Simulation summary

[r²SCAN] (20-21) D024 TiPd3 surface: surface energy = 1.99 J/m2